Simulation summary

formula & symmetry & system & functional & remark & result \\
\hline
Ba2Mn2Sb2O & P63/mmc & - & r2SCAN+rVV10 & - & formation energy per atom -1.40 eV per atom \\
Ta$_{3}$LaO$_{9}$ & Pnma & point defect $\mathrm{Ti_{Ta}}$, site 4a at 0 0 0 & r2SCAN with HSE06 band edges & further charges may be stable & number of singly occupied orbitals in the -1 charge state 0.00; number of singly occupied orbitals in the -2 charge state 1 \\
Sr3ScP3 & P21/c & Sc vacancy, in the growth that favours it most & r2SCAN+rVV10 with HSE06 band edges & further charges may be stable & energy of formation for net charge -3 with the electron chemical potential at the VBM 7.05 eV \\
thiospinel Ir$_{2}$CuS$_{4}$(111) & - & top layer Cu, then 3 S & DFT-r2SCAN & - & work function Φ 5.62 eV \\
Y4Ni3Pt & Pm & (101) surface, ending in half a plane of Y over Y, Y, Ni and Pt & DFT-r2SCAN & - & work function Φ 2.82 eV \\
MgYb$_{2}$S$_{4}$ thiospinel(100) & - & top layer half a layer of Mg, then Yb$_{2}$S$_{4}$ & DFT-r2SCAN & - & mean surface energy γ 0.60 J/m2; isotropic part of the mean tensile surface stress 1.1 N/m \\
Ag2CuAsS4 & I-4 & (101) surface, ending in half a plane of Ag over S and Cu, from the bulk band edges & DFT-r2SCAN & - & IP 5.33 eV \\
MnCo3 & P-6m2 & (10-11) surface, ending in Co over Mn & DFT-r2SCAN & - & work function Φ 4.30 eV \\